Simulation summary

| crystal | symmetry | case | method | remark | result |
|---|---|---|---|---|---|
| WSi3C4 | Amm2 | (001)-plane biaxial strain: -1.5% | MACE-MPA-0 (machine-learned potential) | - | E(ε) − E(0) 4.601 meV per atom; average in-plane stress (σxx + σyy)/2 (tensile > 0) -4.410 GPa |
| Cs2Pb2I4ClBr | Amm2 | - | r2SCAN | doubtful: the cell and its end members may not have kept one structure | mixing energy relative to Cs2Pb2Cl5Br and Cs2Pb2I5Br in the Amm2 structure 6.670 meV per atom |